Simulation summary

Y2ZrGa2 intermetallic [P4/mbm, No. 127] by r2SCAN meta-GGA => elastic constant (C11) 128 GPa, elastic constant (C12) 56.1 GPa, elastic constant (C13) 54.7 GPa, elastic constant (C33) 115 GPa, elastic constant (C44) 60.1 GPa, elastic constant (C66) 56.9 GPa
Zr6FeAu2 intermetallic [P-62m, No. 189] by r2SCAN meta-GGA => elastic constant (C11) 158 GPa, elastic constant (C12) 98.0 GPa, elastic constant (C13) 87.3 GPa, elastic constant (C33) 148 GPa, elastic constant (C44) 27.9 GPa
Zr4GeN2 [Cmcm, No. 63] by r2SCAN meta-GGA => elastic constant (C11) 292 GPa, elastic constant (C12) 126 GPa, elastic constant (C13) 127 GPa, elastic constant (C22) 272 GPa, elastic constant (C23) 137 GPa, elastic constant (C33) 299 GPa
yttrium silver tin sulfide YAgSnS4 [Imma, No. 74] by r2SCAN meta-GGA => elastic constant (C44) 26.4 GPa, elastic constant (C55) 32.3 GPa, elastic constant (C66) 12.7 GPa
potassium uranium telluride K2UTe3 [C2/m, No. 12] by r²SCAN+rVV10 => elastic constant (C44) 17.9 GPa, elastic constant (C55) 17.3 GPa, elastic constant (C66) 16.4 GPa, elastic constant (C15) -6.5 GPa, elastic constant (C25) 8.2 GPa, elastic constant (C35) 1.1 GPa
BaSr2CaS4 [P2/m] by r²SCAN+rVV10 => elastic constant (C11) 95.4 GPa, elastic constant (C12) 28.2 GPa, elastic constant (C13) 36.5 GPa, elastic constant (C22) 95.1 GPa, elastic constant (C23) 36.7 GPa, elastic constant (C33) 89.3 GPa
hafnium zirconium oxide HfZr4O [C2/c, No. 15] by r2SCAN meta-GGA => elastic constant (C44) 70.6 GPa, elastic constant (C55) 68.8 GPa, elastic constant (C66) 49.2 GPa, elastic constant (C15) -2.0 GPa, elastic constant (C25) 5.3 GPa, elastic constant (C35) -9.4 GPa
C21H19P [P1, No. 1] by r²SCAN+rVV10 => elastic constant (C24) -1.9 GPa, elastic constant (C25) 0.7 GPa, elastic constant (C26) 1.5 GPa, elastic constant (C34) 6.1 GPa, elastic constant (C35) -2.7 GPa, elastic constant (C36) -1.7 GPa
yttrium scandium indium telluride YSc2In3Te6 [C2/m, No. 12] by r²SCAN+rVV10 => elastic constant (C44) 32.0 GPa, elastic constant (C55) 31.8 GPa, elastic constant (C66) 24.4 GPa, elastic constant (C15) -13.4 GPa, elastic constant (C25) 13.6 GPa, elastic constant (C35) 0.0 GPa
Sb3Se4 [C2/m, No. 12] by r²SCAN+rVV10 => elastic constant (C44) 8.9 GPa, elastic constant (C55) 13.4 GPa, elastic constant (C66) 4.2 GPa, elastic constant (C15) -4.2 GPa, elastic constant (C25) -3.2 GPa, elastic constant (C35) -2.6 GPa
Nd2CoMnO6 [P21/c] by r²SCAN+U => elastic constant (C44) 100 GPa, elastic constant (C55) 85.3 GPa, elastic constant (C66) 80.7 GPa, elastic constant (C15) -2.0 GPa, elastic constant (C25) 7.4 GPa, elastic constant (C35) -7.2 GPa
C12H10Cl2Cu2N2 [P2_1/c, No. 14] by r²SCAN+rVV10 => elastic constant (C11) 29.2 GPa, elastic constant (C12) 11.1 GPa, elastic constant (C13) 11.4 GPa, elastic constant (C22) 51.4 GPa, elastic constant (C23) 12.8 GPa, elastic constant (C33) 25.1 GPa
copper tungsten oxide Cu2WO5 [C2/m, No. 12] by r2SCAN meta-GGA => elastic constant (C44) 16.2 GPa, elastic constant (C55) 48.6 GPa, elastic constant (C66) 24.0 GPa, elastic constant (C15) 26.1 GPa, elastic constant (C25) 25.4 GPa, elastic constant (C35) 55.8 GPa
chromium sulfide Cr5S8 [C2/m, No. 12] by r2SCAN meta-GGA => elastic constant (C11) 89.6 GPa, elastic constant (C12) 50.2 GPa, elastic constant (C13) 34.2 GPa, elastic constant (C22) 141 GPa, elastic constant (C23) 47.0 GPa, elastic constant (C33) 158 GPa
ScRuGa intermetallic [Imma, No. 74] by r2SCAN meta-GGA => elastic constant (C44) 65.8 GPa, elastic constant (C55) 88.9 GPa, elastic constant (C66) 56.5 GPa
rutile-type RhO2 by r2SCAN meta-GGA => elastic constant (C11) 283 GPa, elastic constant (C12) 252 GPa, elastic constant (C13) 182 GPa, elastic constant (C33) 548 GPa, elastic constant (C44) 115 GPa, elastic constant (C66) 215 GPa
rhodium platinum zinc germanide RhPtZn4Ge2 [P-6m2, No. 187] by r2SCAN meta-GGA => elastic constant (C11) 226 GPa, elastic constant (C12) 159 GPa, elastic constant (C13) 52.2 GPa, elastic constant (C33) 238 GPa, elastic constant (C44) 33.5 GPa
lithium neodymium germanide LiNdGe [P-62m, No. 189] by r2SCAN meta-GGA => elastic constant (C11) 98.3 GPa, elastic constant (C12) 31.1 GPa, elastic constant (C13) 36.1 GPa, elastic constant (C33) 125 GPa, elastic constant (C44) 54.5 GPa
calcium gold zinc nitride Ca2AuZnN [P2_1/m, No. 11] by r2SCAN meta-GGA => elastic constant (C44) 38.4 GPa, elastic constant (C55) 28.4 GPa, elastic constant (C66) 30.6 GPa, elastic constant (C15) 3.4 GPa, elastic constant (C25) -13.3 GPa, elastic constant (C35) 9.9 GPa
C12H8F2N2 [P2_1/c, No. 14] by r²SCAN+rVV10 => elastic constant (C46) 2.9 GPa
VRuIrZn intermetallic [F-43m, No. 216] by r2SCAN meta-GGA => elastic constant (C11) 405 GPa, elastic constant (C12) 195 GPa, elastic constant (C44) 138 GPa
NiPt3 intermetallic [Pmmm, No. 47] by r2SCAN meta-GGA => elastic constant (C44) 112 GPa, elastic constant (C55) 62.9 GPa, elastic constant (C66) 112 GPa
roquesite (CuInS2) by r2SCAN meta-GGA => elastic constant (C11) 94.1 GPa, elastic constant (C12) 62.3 GPa, elastic constant (C13) 63.3 GPa, elastic constant (C33) 96.0 GPa, elastic constant (C44) 39.8 GPa, elastic constant (C66) 37.7 GPa
RuPt2 intermetallic [Immm, No. 71] by r2SCAN meta-GGA => elastic constant (C44) 130 GPa, elastic constant (C55) 85.7 GPa, elastic constant (C66) 130 GPa
lanthanum copper tin oxide La2CuSnO6 [P2_1/m, No. 11] by r2SCAN meta-GGA => elastic constant (C46) -4.4 GPa
BaSb2Te4 [Cmcm, No. 63] by r²SCAN+rVV10 => elastic constant (C11) 71.1 GPa, elastic constant (C12) 32.8 GPa, elastic constant (C13) 26.0 GPa, elastic constant (C22) 52.0 GPa, elastic constant (C23) 37.2 GPa, elastic constant (C33) 57.0 GPa
Ba2Bi2Si4O13 [C2/c, No. 15] by r2SCAN meta-GGA => elastic constant (C44) 51.7 GPa, elastic constant (C55) 46.8 GPa, elastic constant (C66) 18.6 GPa, elastic constant (C15) -11.9 GPa, elastic constant (C25) -13.2 GPa, elastic constant (C35) -8.9 GPa
PdCuAu2 [P4/mmm] by r2SCAN meta-GGA => elastic constant (C11) 199 GPa, elastic constant (C12) 145 GPa, elastic constant (C13) 148 GPa, elastic constant (C33) 192 GPa, elastic constant (C44) 56.0 GPa, elastic constant (C66) 53.2 GPa
niobium ruthenium telluride Nb2RuTe4 [C2/m, No. 12] by r2SCAN meta-GGA => elastic constant (C44) 48.2 GPa, elastic constant (C55) 50.5 GPa, elastic constant (C66) 49.8 GPa, elastic constant (C15) -8.6 GPa, elastic constant (C25) 18.3 GPa, elastic constant (C35) 14.1 GPa
chromium tin selenide Cr4SnSe8 [F-43m, No. 216] by r2SCAN meta-GGA => elastic constant (C11) 73.6 GPa, elastic constant (C12) 40.2 GPa, elastic constant (C44) 30.9 GPa
Ba5Pt2O9(O2) [C2/c, No. 15] by r2SCAN meta-GGA => elastic constant (C11) 128 GPa, elastic constant (C12) 58.1 GPa, elastic constant (C13) 68.0 GPa, elastic constant (C22) 116 GPa, elastic constant (C23) 67.4 GPa, elastic constant (C33) 205 GPa
FeRhPd2Pt2 intermetallic [Pmc2_1, No. 26] by r2SCAN meta-GGA => elastic constant (C11) 301 GPa, elastic constant (C12) 193 GPa, elastic constant (C13) 184 GPa, elastic constant (C22) 327 GPa, elastic constant (C23) 129 GPa, elastic constant (C33) 359 GPa